[DFT (PBEsol)] cubic V-Pd compound V2Pd (space group No. 227), Co incorporated on the Pd sublattice, 1 in 8: density of states within about 0.4 eV of the Fermi level = 0.957 states/eV per atom, spin polarisation near the Fermi level = 0.23 %, largest spin moment on one atom = 0.918 μB
[SG4] Y2CoZn (space group Fm-3m): density of states within about 0.4 eV of the Fermi level = 0.734 states/eV per atom
[DFT (r2SCAN)] monoclinic Cu2CdGeSSe3 (010) surface (space group No. 8), 16.0 Å film: surface energy = 0.54 J/m²
[DFT (PBEsol)] trigonal Na3InCl6: formation energy = -1.60 eV per atom
[DFT (r2SCAN)] tetragonal cesium rubidium magnesium antimonide CsRbMg2Sb2 (space group No. 99), Ag incorporated on the Mg sublattice, 1 in 16: lattice constant a = 4.900 Å, lattice constant c = 8.878 Å, mean distance from the doped site to its 4 nearest neighbours = 2.976 Å, change in volume per atom = -0.257 %
[N12] Cu3AsS4 (space group I-42m) (remark: doubtful: the average over energy may be far from the value at the Fermi level itself, and can even change the other way): density of states within about 0.4 eV of the Fermi level = 0.233 states/eV per atom
[hybrid DFT (HSE06)] orthorhombic La438 (space group No. 69), Cl incorporated on the O sublattice (site 1 of 3), 1 in 16 (remark: doubtful: the cells may be in different spin or electronic states, so their differences needn't come from the stated change): net spin moment of the cell = 5 μB
[DFT (PBEsol)] tetragonal Ti-In compound Ti2In5 (space group No. 127), Hg incorporated on the In sublattice (site 1 of 2), 1 in 20: substitution energy = 0.12 eV
[DFT (PBEsol)] Sc2CF2, neutral Sc vacancy in a sheet, 35-atom cell, from the pure elements: formation energy = 7.36 eV
[DD-RSH-CAM] trigonal strontium bismuth oxide SrBi2O6 (space group No. 162), Ru incorporated on the Bi sublattice, 12.5% Ru: computed widest gap near the Fermi level = 3.982 eV, computed gap between filled and empty levels = 3.982 eV, net spin moment of the cell = 3 μB, largest spin moment on one atom = 2.012 μB; vs measured: undoped SrBi2O6 (PbSb2O6 type, P-31m): band gap = 1.93 eV
[rev-vdW-DF2] rhombohedral tantalum vanadium telluride TaV3Te8 (space group No. 166): magnetic moment = 0.27 μB per atom
[DFT (PBEsol)] BaCuBi (space group I41md), (100) surface, 9.4 Å film: surface energy = 0.73 J/m²